According to r²SCAN, CoNiCu2 (Pmm2) (+1% uniaxial strain along [001]) has an average DOS within approximately ±0.2 eV of the Fermi level of 0.674 states/eV per atom, a mean Fermi speed of 3.684 10⁵ m/s, a degree of spin polarisation around EF of -48.90 % and a largest on-site spin moment of 1.972 μB.

According to PBE+D3(BJ), antifluorite Na2Te (+2.4% [111] uniaxial strain) has a calculated Eg^dir of 2.083 eV.

According to GW (G0W0@PBE), rock-salt NaCl (Fm-3m) (at 1 GPa) has a calculated Eg of 8.27 eV. Experimentally, NaCl (NaCl type, Fm-3m) at ambient pressure has a band gap of 8.5 eV.

According to GGA-PBEsol, CrNbN2 (P-6m2, #187) (remark: not the ground state) has a D_calc of 7.710 g/cm^3, an average distance from each atom to its closest neighbor of 2.084 Å, an a of 2.878 Å, a length of lattice vector c of 5.193 Å and an average nearest-neighbor distance at the 6-coordinate Cr site of 2.059 Å.

At the SevenNet-l3i5 (machine-learned potential) level, RhCo (P-6m2, #187) shows a formation energy per atom of 0.08 eV atom⁻¹.

At the B3PW91 level, ordered Si0.5Ge0.5 (Imm2, #44) (+2% (001) biaxial strain, out-of-plane dimension fixed) shows a calculated Eg^dir of 1.082 eV.

At the GLLB-SC level, NbS2Cl2 (C2/m, #12) (-0.8% [100] uniaxial strain) shows an electron effective mass of 1.99 m0.

At the PET-OMat-S (machine-learned potential) level, hcp Cd (P63/mmc, #194) (under 4 GPa pressure) shows a lowest optical-branch frequency at the BZ center (negative for an imaginary mode) of 67.17 cm⁻¹.

According to optB88-vdW, AgCu2Al (R-3m, #166) has a formation energy per atom of -0.08 eV atom⁻¹.

At the PET-OMAD-S (machine-learned potential) level, ordered Hg0.25Zn0.75S (Pm, #6) ((010)-plane biaxial strain: +3%) (remark: without LO-TO splitting) shows a maximum zone-center phonon frequency (no LO-TO splitting) of 319 cm⁻¹.

At the MACE-MPA-0 (machine-learned potential) level, Nb3ZrO8 (I-42m, #121) ((110)-plane biaxial strain: +1.5%) (remark: doubtful: the cells may differ in a second way, such as a distortion that only some of them made, so their differences needn't come from the stated change) shows a strain energy Es of -6.188 meV atom⁻¹ and an average in-plane stress (σxx + σyy)/2 (tensile > 0) of -2.118 GPa.

According to GGA-PBEsol, La2MnAlO6 (P4/mmm, #123) (under 16 GPa pressure) has an average DOS within approximately ±0.2 eV of the Fermi level of 0.269 states/eV per atom.

At the GGA-PBEsol level, LiAsSe2 (C2/m, #12) (input structure in space group P-1) shows a GH of 19.22 GPa, a Young's modulus E in the Hill approximation of 47.71 GPa, a relative total energy (C2/m phase taken as zero) of 0.00 meV atom⁻¹, a νH of 0.241, a longitudinal sound speed in the polycrystalline material of 3.411 km s⁻¹ and a vt (polycrystal) of 1.991 km s⁻¹.

According to GGA-PBEsol, ScAg2Mg (Fm-3m, #225) (-3.6% (110) biaxial strain, out-of-plane dimension fixed) has an average distance from each atom to its closest neighbor of 2.771 Å, a minimum first-shell distance around Sc of 2.786 Å and a maximum first-shell bond length around scandium of 2.836 Å.

According to GGA-PBE, HfNbN2 (P-6m2, #187) ((0001)-plane biaxial strain: +0.5%) has an average DOS within approximately ±0.2 eV of the Fermi level of 0.366 states/eV per atom, a mean Fermi speed of 4.426 10⁵ m/s, a strain energy Es of 1.085 meV atom⁻¹ and an average in-plane stress (σxx + σyy)/2 (tensile > 0) of 3.044 GPa.

According to PET-OMat-S (machine-learned potential), MoHfP2 (P-3m1, #164) (+1.2% [11-20] uniaxial strain) has a strain energy Es of 1.150 meV atom⁻¹ and an applied uniaxial stress (σ > 0 for tension) of 1.883 GPa.